* Σ3 (111) symmetric tilt grain boundary about the [1-10] axis in CsCl-type RuAl, with Mn substituting for Al, GB solute coverage = 1.62 atoms nm⁻²: DFT-PBEsol (remark: not checked against measurements; the solute's site lies off the boundary plane) segregation energy from the same sort of site in bulk RuAl (negative if bound) (most stable site) 0.05 eV